{"compound": "tetragonal ZnAg2Br4", "space_group": "P-42m", "method": "BLYP", "bulk modulus [GPa]": 19}
{"compound": "cubic PtAl2In6O8", "space_group": "Fm-3m", "method": "r²SCAN", "bulk modulus [GPa]": 148}
{"compound": "orthorhombic Cd2Zn2Ca3", "space_group": "Immm", "method": "r²SCAN", "bulk modulus [GPa]": 36}
{"compound": "orthorhombic Ag12Sr2Ba", "space_group": "Fmmm", "method": "MACE-MPA-0 (machine-learned potential)", "bulk modulus [GPa]": 42}
{"compound": "tetragonal In2ZnRh4Fe", "space_group": "P4/mmm", "method": "r²SCAN", "bulk modulus [GPa]": 188}
{"compound": "orthorhombic Zn3BeTe2S2", "space_group": "Cmm2", "method": "r²SCAN", "bulk modulus [GPa]": 65}
{"compound": "orthorhombic Ga8Cu3Pd2", "space_group": "Cmmm", "method": "GGA-PBEsol", "bulk modulus [GPa]": 101}
{"compound": "orthorhombic TiSi3O8", "space_group": "Immm", "method": "GGA-PBEsol", "bulk modulus [GPa]": 272}